Calculated properties

| Formula | Symmetry | Case | Method | Remark | Result |
|---|---|---|---|---|---|
| single-silanol-terminated (101) surface of α-cristobalite SiO₂ with a hydroxyl density of 4.9 nm⁻² | - | etch step (*NH)SiF3 + H2O(g) → *NH2 + SiF3(OH)(g) (H2O breaking the last Si-N back bond), 1.63 nm² cell | RPBE//r2SCAN+rVV10 | r2SCAN+rVV10 missed its lab check on barriers | energy barrier from the adsorbed reactants to the transition state 1.38 eV; ΔETS vs. isolated reactants 0.89 eV; activation energy of the reverse reaction starting from the adsorbed products 1.79 eV |
| amorphous InGaZnO4 with 6.9 OH per nm² | - | surface Zn atom (bonded to 3 O, and to O of the adsorbate; 1.1 Å below the adsorbate-free surface's top heavy atom) beside the adsorbed product of the step O-ZnEt* + H2O → O-Zn(OH)* + C2H6 (earlier: ZnEt2 binds at O-H and loses Et as C2H6), coverage 0.86 per nm² | HSE06 ΔSCF on r2SCAN+rVV10 geometries | its lab check passed, but had no case like this; one small patch, and a learned potential made the glass; the surface is metastable, as it has a lower form; its calibration, in a metal, may not carry over; the product may have lower forms | EB(Zn 2p3/2) (adsorbate-free surface E_vac = 0, calibrated to one experimental line) 1026.35 eV |
| W | Im-3m | interstitial O | DFT (PBEsol) | not checked against measurements | ΔEf relative to the most stable O site 0.00 eV |
| amorphous Si₃N₄ with 4.3 NH₂ and 4.3 NH per 100 Å² of surface | - | reaction [C2F3O2]* + HfCp(NMe2)3 → NMe2* + [C2F3O2]Hf(C5H5)(NMe2)2 (HfCp(NMe2)3 = (cyclopentadienyl)tris(dimethylamido)hafnium) at a full inhibitor layer of CF3COOH (bound by CF3COOH + NH2* → C2O2F3* + NH3; 3.4 per nm²), 1.16 nm² cell | r2SCAN+rVV10 | one patch of a glass that a learned potential made; the slab has a lower form | reacting Hf-O distance at the transition state 3.71 Å; reacting N-Si distance at the transition state 2.64 Å; reacting Hf-N distance at the transition state 2.28 Å; reacting O-Si distance at the transition state 1.79 Å |
| O vacancy near the interface of La-doped HfO2/SiO2 on Si(001) | - | 1.8 Å into the amorphous HfO2 from interface 2, the first interface of SiO2 with HfO2, total charge +1, reaction: H in the O vacancy → the vacancy + H on a nearby anion | hybrid DFT (HSE06) | one path at one site in one model; not checked against measurements | forward activation energy 3.14 eV |
| Σ19 (116)[1-10] symmetric tilt bicrystal of bcc Mo with F at the grain boundary | - | 1.63 solute atoms per nm² | DFT (r2SCAN) | this method missed its lab check | segregation energy at the most favorable segregation site, referenced to the lowest-energy bulk Mo site (negative means segregation is favorable) -3.15 eV |
| Mo(C₂H₄)(CO)₃(g) dissociating to Mo(C₂H₄)(CO)₂(g) and CO(g) | - | - | r2SCAN-D4//ωB97X-D3(BJ) | not checked against measurements | BDE at 0 K 2.16 eV |
| O-vacancy defect in a-In-Ga-Zn-O of metal composition In:Ga:Zn = 1:3:2 (atomic) | - | mean over sites | HISS | a learned potential made the glass; not checked against measurements | lowest vacancy hopping barrier for a single hop in the +2 charge state 0.71 eV |
| one Ti atom on free-standing monolayer h-BN with a six-atom hole (one ring) whose 6 rim atoms each carry one H | - | - | HSE06+rVV10 on r2SCAN+rVV10 geometries | not checked against measurements; an electronic state is unsure; assumes that the spin changes freely | out-of-plane migration barrier through the layer from the landing site 0.71 eV |
| monoclinic HfO₂ | P2₁/c | Cd_Hf center, net spin 1 μB at charge +1 and 0 μB at charge 0 | hybrid DFT (HSE06) | the same atoms are lower as another defect; the host also self-traps holes; from an extrapolated curve; such barriers missed their lab check, and real ones can be far lower | classical barrier to hole trapping by the defect in charge state 0, from configuration-coordinate curves 0.04 eV; Marcus hole-capture barrier, q = 0 0.06 eV |
| In-Ga-Zn oxide (amorphous, 1:3:6 metal atomic ratio) | - | In atom (bonded to 6 O; to 5 O without the defect; 3.91 Å from the defect) at interstitial H (charge -1; as a hydroxyl; nearest metals Zn at 2.4 Å, Ga at 2.4 Å, Zn at 2.6 Å, Ga at 2.9 Å and Zn at 3.2 Å) | DFT (r2SCAN) | such values missed their lab check, which had only other elements; a learned potential made the glass; it may ionize in a larger cell; metals trap two of the electrons, and in HSE06 such forms are almost never as stable as charge +1 | C_Q(¹¹⁵In) -365 MHz; EFG asymmetry parameter η 0.50 |
| CHCC adsorbed on Si-terminated ZrSi2(021) (axes c < a < b) | - | - | rev-vdW-DF2 | - | shortest C-Si distance (adsorbate C, surface Si) 1.84 Å; shortest C-Zr distance (adsorbate C, surface Zr) 2.37 Å; d_max(C-C) within the adsorbate 1.35 Å; d_C–H of the adsorbed species 1.10 Å |
| a-In-Zn-O (cation ratio In:Zn = 2:1) | - | O atom (bonded to 3 In and 1 Zn at 2.02 to 2.26 Å), defect-free, quenched sample 2 | r2SCAN with semicore states | such values missed their lab check; a learned potential made the glass | C_Q (e²qQ/h) of ¹⁷O 2.85 MHz |
| InN | P6₃mc | γ-line for a rigid shift of 1/3[-12-10] on the (10-10) plane, between atomic planes 1.02 Å apart, between its closer planes | PBEsol on r2SCAN geometries | not checked against measurements | γus (normal relaxation only) 2247 mJ/m² |
| Cl replacing Ru at the coincidence heterointerface of RuAl(110) and the N-terminated (111) face of TiN | - | one solute atom per 1.64 nm², matched at 13:21 surface cells, rotated by 11.3°, TiN strained by 1.7% and -1.2% | DFT (r2SCAN) | not checked against measurements; an idealized interface, with no sites tried inside the TiN; the host has moments that may be an artifact | impurity segregation energy to the cleaved TiN face from substitutional solution in bulk RuAl (negative favours segregation) -4.02 eV |
| H₂* on Al/Co-terminated CoAl(110) | - | - | optB88-vdW//rev-vdW-DF2 | the same calculation in rev-vdW-DF2 missed its lab check; some starts fell apart, so it may be short-lived | adsorbate binding energy (negative = attractive) -0.05 eV |
| gas-phase reaction AlH2(NHMe) → AlH3 + HN=CH2 | - | - | CCSD(T)//PBE0-D3(BJ) | not checked against measurements | ΔrH(298 K) 201.7 kJ mol⁻¹ |
| polar orthorhombic (Pca21) ZrO2 with Gd on 6.25% of the cation sites and compensating vacancies on 1.56% of the O sites | - | (111) film at 0% biaxial strain, one quasi-random Zr30Gd2O63 cell, uniform polarization reversal with oxygen crossing the cation planes, through Pbcm | HSE06 on r2SCAN+rVV10 geometries | 4f levels left out | calculated E_gap (at the transition state) 4.63 eV |
| P adatom defect in free-standing monolayer MoTe₂ (2H phase) | - | - | dielectric-dependent range-separated hybrid r2SCAN | - | stable charge state at midgap Fermi level 0.00 e; largest stable q (signed) 1 e; most negative stable charge state -1 e |
| SiC | F-43m | Se_Si at the (111) CTB, a rotation twin, charge 0 | HSE06 on r2SCAN geometries | not checked against measurements; a lower structure may be missing | segregation energy at the site closest to the fault plane (negative = bound) 0.173 eV; segregation energy at the lowest-energy site near the fault (negative = bound) -0.124 eV |
| ZnO | P6₃mc | I3 stacking fault, also called T2, on the (0001) plane | LDA on r2SCAN geometries | not checked against measurements | fault energy per unit area 51.2 mJ/m² |
| zinc-blende ZnSe | - | As_Zn center | hybrid DFT (HSE06) | a charge may not be stable; the host's gap may be too narrow | (+2/+1) double donor level above the valence band 0.16 eV; (+2/+1) double donor level below the conduction band 2.26 eV |
| clean (010)-oriented NiSi surface (Pnma convention, b shorter than a and c) | - | surface Ni atom (bonded to H and 4 Si, and to Al of the adsorbate; 0.1 Å above the adsorbate-free surface's top heavy atom) beside reacted AlHMe2 (split into CH4Al (on Ni and Si) and CH3 (on Si)), coverage 0.89 per nm² | RPBE ΔSCF on r2SCAN+rVV10 geometries | its lab check passed, but had no case like this; the thin slab distorts; the surface is metastable, as it has a lower form; other products may be lower | ΔEB(Ni 2p3/2) relative to the substrate line -0.25 eV |
| In-Ga-Zn oxide (amorphous, 1:2:1 metal atomic ratio) | - | O atom (bonded to 2 In and 2 Zn; 3.80 Å from the defect) at interstitial H (charge -1; as a hydroxyl; nearest metals Ga at 2.5 Å, Ga at 2.6 Å, Ga at 2.6 Å, Ga at 2.6 Å and In at 2.6 Å) | DFT (r2SCAN) | such values missed their lab check; a learned potential made the glass; metals trap two of the electrons, and in HSE06 such forms are almost never as stable as charge +1 | C_Q (e²qQ/h) of ¹⁷O -1.44 MHz; EFG asymmetry parameter η 0.71 |